DFT results

r2SCAN+rVV10 run on hydroxylated rutile SnO2(110), with 4.7 terminal OH and 4.7 bridging OH per nm², etch step *Sn + *OH + HF(g) + HF(g) → *Sn-F + HF(g) + H2O(g) (HF turning OH into H2O, with a second HF as the proton's relay), simulation box with 1.29 nm² in-plane area (remark: sensitive to the slab's thickness; charges from the smooth valence density) finished: Bader charge of the reacting Sn atom at the transition state = 2.57 e, Bader charge of the reacting O atom at the transition state = -1.33 e